Calculated properties

According to r2SCAN, Sr7Ru2O12 in P21212 has a largest atom-resolved magnetic moment of 1.57 μ_B, a net magnetization of 0.00 T and an energy change from FM to the most stable non-FM ordering of -34 meV per magnetic atom.

At the r2SCAN+rVV10 level, rhombohedral Al2 Te4 V1 in No. 166 shows a largest atom-resolved magnetic moment of 2.56 μ_B, a net magnetization of 0.00 T and an energy change from FM to the most stable non-FM ordering of -5 meV per magnetic atom.